| Crystal | Method | Remark | Lowest-barrier direction's hop activation energy [eV] |
|---|---|---|---|
| a single Mo adatom on Ru(0001) with a quarter monolayer of S | r2SCAN+rVV10 | not checked against measurements; the added element's arrangement is assumed | 0.943 |